With r²SCAN+rVV10, we obtain for Ge₂As₂Te₅ (0001)/SrCuAs (11-20), lattice match 2 a work of interfacial separation of 0.762 J/m2, a minimum distance across the interface d_min of 2.60 Å and an interfacial dipole of 1.33 eV.
Calculations on R-3m NaErS2(10-14) on I-42d CuInSe2(110) with r²SCAN+rVV10 yield a work of interfacial separation of 0.567 J/m2, a minimum distance across the interface d_min of 2.32 Å and an interfacial dipole of -1.17 eV.